Simulation summary

According to rVV10, monoclinic AlBiSe (P2_1/m) (-1.2% uniaxial strain parallel to [010]) has an elastic strain energy of 0.809 meV atom⁻¹ and a uniaxial stress (tension positive) of -0.656 GPa.

At the r2SCAN level, orthorhombic SnPb3STeSe2 (Pmm2) (+2% uniaxial strain parallel to [100]) shows an elastic strain energy of 2.303 meV atom⁻¹ and a uniaxial stress (tension positive) of 1.094 GPa.

According to r2SCAN+D3(BJ)-ATM, rock-salt SrO (Fm-3m) (-0.8% biaxial strain parallel to (001)) has an elastic strain energy of 1.502 meV atom⁻¹ and a direction-averaged in-plane stress σip (positive for tension) of -1.805 GPa.

At the r2SCAN level, cubic MgZn3Te4 (P-43m) (+1.5% biaxial strain parallel to (110)) shows an elastic strain energy of 3.585 meV atom⁻¹ and a direction-averaged in-plane stress σip (positive for tension) of 1.267 GPa.

According to PET-MAD-S 1.6 (machine-learned potential), rhombohedral LaAlO3 (R-3c) (+2% [11-20] uniaxial strain, lateral dimensions fixed) has an elastic strain energy of 4.632 meV atom⁻¹ and a uniaxial stress (tension positive) of 6.695 GPa.

According to GFN1-xTB (tight binding), rhombohedral Ga4Al3PAs6 (R3m) (+3% uniaxial strain parallel to [0001]) has an elastic strain energy of 6.098 meV atom⁻¹ and a uniaxial stress (tension positive) of 2.825 GPa.

According to rVV10, orthorhombic HgSnSe (Cmme) (+2% biaxial strain parallel to (001)) (remark: doubtful) has an elastic strain energy of 6.406 meV atom⁻¹.

According to PBEsol, trigonal GaAlP2 (P3m1) (+1.2% shear deformation between [1-100] and [0001]) has an elastic strain energy of 0.350 meV atom⁻¹ and a shear stress component of 0.464 GPa.

According to MACE-MPA-0 (machine-learned potential), monoclinic ScAgSSe (Cm) ((010) plane strained biaxially by -3%, remaining dimensions unchanged) has an elastic strain energy of 16.77 meV atom⁻¹ and a direction-averaged in-plane stress σip (positive for tension) of -4.701 GPa.

According to MACE-MPA-0 (machine-learned potential), tetragonal Fe7Ga (I4/mmm) (+3% biaxial strain parallel to (110)) has an elastic strain energy of 14.55 meV atom⁻¹ and a direction-averaged in-plane stress σip (positive for tension) of 6.426 GPa.

According to PBEsol, trigonal MgCdZnS3 (P3m1) (-3.6% biaxial strain parallel to (0001)) has an elastic strain energy of 21.07 meV atom⁻¹ and a direction-averaged in-plane stress σip (positive for tension) of -4.214 GPa.

At the rVV10 level, bismuthinite (Bi2S3) (Pnma) (-2.4% uniaxial strain along [001]) shows an elastic strain energy of 2.482 meV atom⁻¹ and a uniaxial stress (tension positive) of -1.279 GPa.

At the SG4 level, trigonal InAl2N3 (P-3m1) (+1.6% [11-20] uniaxial strain, lateral dimensions fixed) shows an elastic strain energy of 3.301 meV atom⁻¹ and a uniaxial stress (tension positive) of 6.977 GPa.

At the PET-MAD-S 1.6 (machine-learned potential) level, tetragonal Na2CdSnS4 (I-4) (+2.25% shear deformation between [110] and [001]) shows an elastic strain energy of 0.756 meV atom⁻¹ and a shear stress component of 0.372 GPa.

At the r2SCAN level, orthorhombic Na2Pd3O4 (Immm) (-1% uniaxial strain parallel to [001]) shows an elastic strain energy of 0.444 meV atom⁻¹ and a uniaxial stress (tension positive) of -1.163 GPa.

According to LDA, rhombohedral MgZn4Se3Te2 (R3m) (+2% biaxial strain parallel to (0001)) has an elastic strain energy of 6.850 meV atom⁻¹ and a direction-averaged in-plane stress σip (positive for tension) of 2.123 GPa.

According to MACE-MPA-0 (machine-learned potential), 8H-ZnS (P63mc) (-2.4% biaxial strain in the (10-10) plane) has an elastic strain energy of 9.122 meV atom⁻¹ and a direction-averaged in-plane stress σip (positive for tension) of -3.055 GPa.

According to r2SCAN, ZnTe (+2.4% uniaxial strain parallel to [001]) has an elastic strain energy of 2.286 meV atom⁻¹ and a uniaxial stress (tension positive) of 1.129 GPa.

At the LDA level, CaTe (P63/mmc) (+0.5% uniaxial strain along [1-100]) shows an elastic strain energy of 0.128 meV atom⁻¹ and a uniaxial stress (tension positive) of 0.281 GPa.

According to GFN1-xTB (tight binding), Ga2Al2PAs3 (Fmm2) (+1.5% biaxial strain in the (001) plane, other dimensions held) has an elastic strain energy of 4.294 meV atom⁻¹ and a direction-averaged in-plane stress σip (positive for tension) of 1.886 GPa.

According to PET-MAD-S 1.6 (machine-learned potential), orthorhombic Ca2BiSb2 (Immm) ((100) plane strained biaxially by +2.4%, remaining dimensions unchanged) has an elastic strain energy of 10.03 meV atom⁻¹ and a direction-averaged in-plane stress σip (positive for tension) of 2.096 GPa.

According to PBEsol, Y2SiMoO8 (I-4) (+2.4% biaxial strain in the (001) plane) has an elastic strain energy of 12.77 meV atom⁻¹ and a direction-averaged in-plane stress σip (positive for tension) of 7.159 GPa.

According to r2SCAN, LaPdGe2Si (I4mm) (-2% biaxial strain in the (100) plane) (remark: doubtful) has an elastic strain energy of 6.371 meV atom⁻¹.

According to r2SCAN, chalcopyrite ZnGeAs2 (I-42d) (-3% uniaxial strain along [100]) has an elastic strain energy of 4.964 meV atom⁻¹ and a uniaxial stress (tension positive) of -2.287 GPa.